* Sc5P4As (Immm): r2SCAN+D3(BJ)-ATM volume 19 Å³ per atom